Computed values

At the PBEsol level, PtSSi (Pca21) shows an E_f of -0.8 eV/atom.
According to r2SCAN, ordered PbGe0.25Sn0.75 (Amm2) has a DOS near EF (about ±0.2 eV) of 0.168 states/eV per atom.